{"compound": "bare (0001) face of ruthenium", "system": "reaction CCTBA → Co2(CO)6* + C6H10* (CCTBA = dicobalt hexacarbonyl tert-butylacetylene), A = 1.01 nm² per cell", "method": "r2SCAN+rVV10", "remark": "not checked against measurements; other bonds change too", "reaction energy (from the separated reactants to the adsorbed products, with the surface annealed) [eV]": -7.45}
{"compound": "CHNH2* → CNH2* + H* on the Mo/N-terminated β-Mo2N(001) surface", "method": "r2SCAN+rVV10//rev-vdW-DF2", "remark": "not checked against measurements", "reaction energy (each species adsorbed separately) [eV]": -0.51}
{"compound": "CCH2CHCCCH2CHC + O → CCHCH2CCCHCHC + OH reaction with all species adsorbed on Ir(111)", "method": "RPBE//rev-vdW-DF2", "remark": "not checked against measurements", "reaction energy (each species adsorbed separately) [eV]": -0.05}
{"compound": "NO_ads → N_ads + O_ads on the (111) surface of copper", "method": "rev-vdW-DF2", "remark": "not checked against measurements", "reaction energy (each species adsorbed separately) [eV]": -0.16}
{"compound": "reaction C2H2* → 2 CH* on Si-terminated tetragonal MoSi2(112) precovered with 7.3 Si per nm²", "system": "in-plane cell area 1.24 nm²", "method": "rev-vdW-DF2", "remark": "not checked against measurements; the surface itself rearranges; the layer rearranges into a lower form than its reference; the search may have missed a lower arrangement of the layer", "reaction energy (each species adsorbed separately) [eV]": 0.29}
{"compound": "cyclo[CH(SiH)CHCHCHCH]* → cyclo[CH(Si)CHCHCHCH]* + H* on CsCl-type RuSi(110) with mixed Ru/Si termination", "method": "r2SCAN+rVV10//rev-vdW-DF2", "remark": "not checked against measurements", "reaction energy (each species adsorbed separately) [eV]": 0.40}
{"compound": "the reaction MoF6* + B* → MoF5* + BF* on Mo(110) precovered with 23.2 B per nm²", "system": "1.12 nm² cell", "method": "RPBE//rev-vdW-DF2", "remark": "this method puts whole depositions too far uphill; a ligand has nearly left the adsorbed molecule", "reaction energy (each species adsorbed separately) [eV]": -1.48}
{"compound": "the reaction cyclo[C(CH2CH3)CH2CH2CHCH]* → EtCpH* + H* on Si-terminated NiSi2(111)", "system": "EtCpH: 1-ethylcyclopentadiene", "method": "r2SCAN+rVV10//rev-vdW-DF2", "remark": "not checked against measurements", "reaction energy (each species adsorbed separately) [eV]": 0.18}
{"compound": "PtCl2(ads) → PtCl(ads) + Cl(ads) on Si-terminated PtSi(011) (axes b < a < c)", "method": "rev-vdW-DF2", "remark": "this method puts whole depositions too far uphill", "reaction energy (each species adsorbed separately) [eV]": -0.61}
{"compound": "hydroxylated m-ZrO2(-111) with 4.5 bridging OH/nm²", "system": "reaction [C5H7O2]* + Ru(tmm)(CO)3 → [C5H7O2]Ru(tmm)(CO)2* + CO (Ru(tmm)(CO)3 = tricarbonyl(trimethylenemethane)ruthenium) at a full inhibitor layer of acetylacetone (enol) (bound by Hacac + OH* → C5H7O2* + H2O; 3.0 per nm²), less one molecule per cell,, A = 1.33 nm² per cell", "method": "r2SCAN+rVV10", "remark": "not checked against measurements; the reference layer relaxed to a lower form", "reaction energy (from the separated reactants to the adsorbed products) [eV]": 1.28, "reaction energy (from the separated reactants to the separated products) [eV]": 1.18}
{"compound": "surface decomposition of CH3NCH2* to CH3NCH* + H* on the Al termination of RuAl(100)", "method": "optB88-vdW//rev-vdW-DF2", "remark": "not checked against measurements", "reaction energy (each species adsorbed separately) [eV]": 0.08}
{"compound": "amorphous SiO2 with 4.1 OH per nm²", "system": "reaction [C2H3O2]* + Ti(NMe2)4 → NMe2* + [C2H3O2]Ti(NMe2)3 (Ti(NMe2)4 = tetrakis(dimethylamido)titanium) at a full inhibitor layer of acetic acid (bound by AcOH + OH* → C2H3O2* + H2O; 3.4 per nm²), less one molecule per cell,, 1.45 nm² cell", "method": "HSE06-D3(BJ)//r2SCAN+rVV10", "remark": "not checked against measurements; one patch of a glass that a learned potential made; the separated products may be too high; the slab has a lower form", "reaction energy (from the separated reactants to the separated products) [eV]": -0.36}